DFT results

Sc₄GeO₈ (1 0 0) surface (space group C2/m, no. 12), thickness t = 5.0 Å
functional: r2SCAN+D3(BJ)-ATM
electron affinity χ: 3.05 eV

ordered Cd₀.₂Hg₀.₄Zn₀.₄Se (1 0 0) surface (space group Imm2, no. 44), thickness t = 6.2 Å
functional: HISS
electron affinity χ: 4.01 eV

Li₂PbGeSe₄ (1 0 0) surface (space group I4̄2m, no. 121), thickness t = 10.3 Å
functional: PBEsol
electron affinity χ: 4.27 eV

CuVO₃ (0 1 0) surface (space group Cm, no. 8), thickness t = 11.0 Å
functional: vdW-DF2
electron affinity χ: 5.23 eV